Calculated properties

amorphous InGaZnO$_{4}$ quenched at 270 K/ps, In atom (with a share of the trapped electrons; neighbours O at 2.05, 2.19, 2.25 and 2.27 Å; nearest metal Zn at 2.93 Å; 1.76 Å from the defect) at an O vacancy (charge 0; the missing O was bonded to 2 In and 1 Zn; nearest metals Zn at 1.7 Å, In at 1.8 Å, In at 2.3 Å, Ga at 3.2 Å and Ga at 3.2 Å) by LAK on r2SCAN geometries (remark: such values missed their lab check, which had only other elements; a learned potential made the glass) → ¹¹⁵In quadrupolar coupling constant C_Q -281 MHz, asymmetry parameter of the nuclear quadrupole interaction 0.66